DFT results

bare Si0.5Ge0.5(100) with buckled dimers (p(2×2)), etch step XeF2(g) → F (on 1 Si) + XeF (on 1 Ge) (XeF2 breaking its Xe-F bond), 1.22 nm² surface cell
functional: r²SCAN+rVV10
remark: one random arrangement of the alloy
out-of-plane dipole change per cell with the reaction products still adsorbed (relative to the surface before reaction, positive outwards): -0.90 e Å

H-terminated Ge(111) (one H per surface Ge atom), etch step (*Ge)GeHF2 → *GeF + GeHF(g) (GeHF leaving), 1.25 nm² surface cell
functional: r²SCAN+rVV10
remark: the saddle covers only part of the step
outward dipole moment of the cell at the TS relative to the unreacted surface: -0.05 e Å
Hirshfeld (stockholder) charge of the reacting fluorine atom in the activated complex: -0.19 e

(0001) surface of β-Si3N4 covered with NH2 (6.0 nm⁻²) and NH (6.0 nm⁻²), reaction N-Al(NH2)(OiPr)* + NH3 → N-Al(NH2)2* + iPrOH (co-reactant's ligand exchange; following N-H* + AlMe2(OiPr) → N-AlMe(OiPr)* + CH4 and then N-AlMe(OiPr)* + NH3 → N-Al(NH2)(OiPr)* + CH4; the grafted Al is bonded to one N and two NH2 of the surface), 1.50 nm² supercell
functional: r²SCAN+rVV10
change in outward dipole moment per cell from the pre-reaction to the post-reaction surface (any gaseous product removed): 0.14 e Å

H-terminated Si(110) (one H per surface Si atom), etch step (*Si)(*SiH)2Si• + HBr(g) → (*Si)(*SiH)2SiBr + H(g) (the dangling bond taking Br from HBr), 1.25 nm² surface cell
functional: r²SCAN+rVV10
change in outward dipole moment per cell after the reaction step and removal of any gaseous product, relative to the surface before the step: -0.11 e Å

single-silanol-terminated (101) surface of α-cristobalite SiO2 with a hydroxyl density of 4.9 nm⁻², etch step (*NH)Si(CH3)3 + HCl(g) → *NH2 + SiCl(CH3)3(g) (HCl breaking the last Si-N back bond), 1.63 nm² surface cell
functional: r²SCAN+rVV10
remark: the saddle covers only a later part of the step
outward dipole moment of the cell at the TS relative to the unreacted surface: -0.14 e Å

Al2O3 (amorphous, clean surface), etch step CH3F(g) → CH3 (on 1 O) + F (on 1 Al), with the surface's O-Al and O-Al formed, and O-Al parted (CH3F breaking its C-F bond), 1.11 nm² surface cell
functional: r²SCAN+rVV10
remark: one patch of a glass that a learned potential made
out-of-plane dipole change per cell with the reaction products still adsorbed (relative to the surface before reaction, positive outwards): -0.29 e Å

H-covered AlN(000-1), reaction GeH4(g) + H* → GeH3* + H2(g) (exchange with a surface group; the molecule's Ge atom gives one of its own H atoms to the leaving group, and takes the surface's) at a surface N atom, 3/4 of top-layer atoms capped by H, 1.00 nm² supercell
functional: r²SCAN+rVV10
change in outward dipole moment per cell from the pre-reaction to the post-reaction surface (any gaseous product removed): -0.10 e Å

clean w-ZnO(10-10), etch step *Zn + *OH + HBr(g) → *Zn-Br + H2O(g) (HBr turning OH into H2O; once the site has reacted with 1 HBr), 1.34 nm² surface cell
functional: r²SCAN+rVV10
change in outward dipole moment per cell after the reaction step and removal of any gaseous product, relative to the surface before the step: -0.12 e Å

hydroxylated monoclinic-phase HfO2(-111) at 2.3 terminal plus 2.3 bridging OH per nm², reaction O-H* + GaMe3 → O-GaMe2* + CH4 (first ligand exchange), 1.31 nm² supercell
functional: r²SCAN+rVV10
remark: other bonds change too
outward dipole moment of the cell at the transition state relative to the unreacted surface: 0.07 e Å
highest occupied level of the slab relative to the vacuum level after the reaction and removal of any gaseous product: -6.57 eV
E_LUMO of the reacted slab vs. vacuum (any gas-phase product removed): -1.85 eV
change in outward dipole moment per cell from the pre-reaction to the post-reaction surface (any gaseous product removed): 0.27 e Å